DFT results

[r2SCAN+SOC] Ag2HgGeTeS3 (Cm), holes (remark: The undoped crystal's own electrons and holes change the coefficient by 10 μV/K or more up to 10¹⁸ per cm³ at 300 K, up to 10¹⁹ at 600 K and up to 10²⁰ at 900 K, and the second set's often at heavier doping and lower temperature too. Those values, of which some even have their sign reversed, hang on the gap, and on giving electrons and holes the same relaxation time. r2SCAN usually makes a gap too narrow. HSE06 gives these bands a gap of 0.80 eV): maximum S²σ/τ at room temperature = 15 ×10¹⁰ W/(m K² s), maximum S²σ/τ at 600 K = 31 ×10¹⁰ W/(m K² s), maximum S²σ/τ at 900 K = 42 ×10¹⁰ W/(m K² s)
[HSE06+SOC] Ba₃YScS₆ (#167), p-type carriers: maximum S²σ/τ at room temperature = 12 ×10¹⁰ W/(m K² s), maximum S²σ/τ at 600 K = 23 ×10¹⁰ W/(m K² s), maximum S²σ/τ at 900 K = 30 ×10¹⁰ W/(m K² s)
[r2SCAN+SOC] luzonite-type In₃GaAs₄ (#215), electron transport (remark: The undoped crystal's own electrons and holes change the coefficient by 10 μV/K or more up to 10¹⁸ per cm³ at 600 K and up to 10¹⁸ at 900 K, and the second set's often at heavier doping and lower temperature too. Those values hang on the gap, and on giving electrons and holes the same relaxation time. r2SCAN usually makes a gap too narrow. HSE06 gives these bands a gap of 0.48 eV): maximum S²σ/τ at room temperature = 0.48 ×10¹⁰ W/(m K² s), maximum S²σ/τ at 600 K = 1.8 ×10¹⁰ W/(m K² s), maximum S²σ/τ at 900 K = 4.7 ×10¹⁰ W/(m K² s)
[r2SCAN+SOC] LiAsF6·3H2O (P63mc), electrons: maximum S²σ/τ at room temperature = 3.9 ×10¹⁰ W/(m K² s), maximum S²σ/τ at 600 K = 9.9 ×10¹⁰ W/(m K² s), maximum S²σ/τ at 900 K = 15 ×10¹⁰ W/(m K² s)
[r2SCAN+SOC] AgBO₂ (#122), electron transport: maximum S²σ/τ at room temperature = 2.9 ×10¹⁰ W/(m K² s), maximum S²σ/τ at 600 K = 8.0 ×10¹⁰ W/(m K² s), maximum S²σ/τ at 900 K = 15 ×10¹⁰ W/(m K² s)
[r2SCAN+SOC] BeP2 (P41212), holes: maximum S²σ/τ at room temperature = 9.6 ×10¹⁰ W/(m K² s), maximum S²σ/τ at 600 K = 24 ×10¹⁰ W/(m K² s), maximum S²σ/τ at 900 K = 40 ×10¹⁰ W/(m K² s)
[r2SCAN+SOC] BaBe₂(BO₃)₂ (#70), electron transport: maximum S²σ/τ at room temperature = 7.6 ×10¹⁰ W/(m K² s), maximum S²σ/τ at 600 K = 23 ×10¹⁰ W/(m K² s), maximum S²σ/τ at 900 K = 36 ×10¹⁰ W/(m K² s)
[r2SCAN+SOC] Ba₂RhTeO₆ (#166), p-type carriers (remark: The undoped crystal's own electrons and holes change the coefficient by 10 μV/K or more up to 10¹⁸ per cm³ at 900 K, and the second set's often at heavier doping and lower temperature too. Those values hang on the gap, and on giving electrons and holes the same relaxation time. r2SCAN usually makes a gap too narrow. HSE06 gives these bands a gap of 1.47 eV): maximum S²σ/τ at room temperature = 3.8 ×10¹⁰ W/(m K² s), maximum S²σ/τ at 600 K = 8.6 ×10¹⁰ W/(m K² s), maximum S²σ/τ at 900 K = 12 ×10¹⁰ W/(m K² s)
[r2SCAN+SOC] CsCl-type RbBr (#221), electron transport: maximum S²σ/τ at room temperature = 2.4 ×10¹⁰ W/(m K² s), maximum S²σ/τ at 600 K = 6.5 ×10¹⁰ W/(m K² s), maximum S²σ/τ at 900 K = 12 ×10¹⁰ W/(m K² s)
[r2SCAN+SOC] AgZn₂BO₄ (#121), electron transport (remark: The undoped crystal's own electrons and holes change the coefficient by 10 μV/K or more up to 10¹⁸ per cm³ at 900 K, and the second set's often at heavier doping and lower temperature too. Those values hang on the gap, and on giving electrons and holes the same relaxation time. r2SCAN usually makes a gap too narrow. HSE06 gives these bands a gap of 2.09 eV): maximum S²σ/τ at room temperature = 2.3 ×10¹⁰ W/(m K² s), maximum S²σ/τ at 600 K = 6.2 ×10¹⁰ W/(m K² s), maximum S²σ/τ at 900 K = 11 ×10¹⁰ W/(m K² s)
[r2SCAN+SOC] spinel HgAl₂Se₄, p-type carriers (remark: The undoped crystal's own electrons and holes change the coefficient by 10 μV/K or more up to 10¹⁸ per cm³ at 900 K, and the second set's often at heavier doping and lower temperature too. Those values hang on the gap, and on giving electrons and holes the same relaxation time. r2SCAN usually makes a gap too narrow. HSE06 gives these bands a gap of 1.27 eV): maximum S²σ/τ at room temperature = 23 ×10¹⁰ W/(m K² s), maximum S²σ/τ at 600 K = 47 ×10¹⁰ W/(m K² s), maximum S²σ/τ at 900 K = 61 ×10¹⁰ W/(m K² s)
[HSE06+SOC] Cu2MgGeTe4 (I-42m), holes: highest power factor normalised by the relaxation time at 900 K with a Seebeck coefficient of magnitude no less than 100 microvolts per K = 30 ×10¹⁰ W/(m K² s)
[r2SCAN+SOC] ThGa₂ (#191), p-type carriers (remark: The undoped crystal's own electrons and holes change the coefficient by 10 μV/K or more up to 10²¹ per cm³ at 300 K, up to 10²¹ at 600 K and up to 10²¹ at 900 K, and the second set's often at heavier doping and lower temperature too. Those values, of which some even have their sign reversed, hang on the overlap, and on giving electrons and holes the same relaxation time. r2SCAN can close a real gap): maximum S²σ/τ at room temperature = 1.3 ×10¹⁰ W/(m K² s), maximum S²σ/τ at 600 K = 1.0 ×10¹⁰ W/(m K² s), maximum S²σ/τ at 900 K = 0.16 ×10¹⁰ W/(m K² s)
[r2SCAN+SOC] PdV2O6 (C2/c), electrons (remark: The undoped crystal's own electrons and holes change the coefficient by 10 μV/K or more up to 10¹⁸ per cm³ at 600 K and up to 10¹⁹ at 900 K, and the second set's often at heavier doping and lower temperature too. Those values, of which some even have their sign reversed, hang on the gap, and on giving electrons and holes the same relaxation time. r2SCAN usually makes a gap too narrow. HSE06 gives these bands a gap of 1.99 eV): maximum S²σ/τ at room temperature = 6.1 ×10¹⁰ W/(m K² s), maximum S²σ/τ at 600 K = 10 ×10¹⁰ W/(m K² s), maximum S²σ/τ at 900 K = 12 ×10¹⁰ W/(m K² s)
[HSE06+SOC] Ag₂MgSnSe₄ (#82), electron transport: highest power factor normalised by the relaxation time at 900 K with a Seebeck coefficient of magnitude no less than 100 microvolts per K = 7.3 ×10¹⁰ W/(m K² s)
[HSE06+SOC] 1T-ZrSe₂ (#164), electron transport: maximum S²σ/τ at room temperature = 21 ×10¹⁰ W/(m K² s), maximum S²σ/τ at 600 K = 64 ×10¹⁰ W/(m K² s), maximum S²σ/τ at 900 K = 110 ×10¹⁰ W/(m K² s)